DFT results

LAK on r²SCAN geometries predicts that an O atom (bonded to 1 In, 1 Ga and 1 Zn; 2.60 Å from the defect) at an O vacancy holding one H (charge -1; as H on metal; the missing O was bonded to 1 In, 1 Ga and 2 Zn; nearest metals Ga at 1.2 Å, Ga at 1.7 Å, Ga at 2.8 Å, Zn at 3.0 Å and In at 3.3 Å) in melt-quenched amorphous InGaZnO4 (quench rate 3 K/ps) (remark: such values missed their lab check; a learned potential made the glass; it may ionize in a larger cell; metals trap two of the electrons, and in HSE06 such forms are almost never as stable as charge +1; the sign means little, as η is near 1) has a ¹⁷O quadrupolar coupling constant C_Q of -4.23 MHz.